tetragonal BaTiO3 (space group P4mm), interstitial F; r2SCAN (remark: the perfect host is probably unstable at 0 K; the guest may have taken a host atom's site); distance from the F atom to its nearest neighbour, Ti (charge +2): 2.10 Å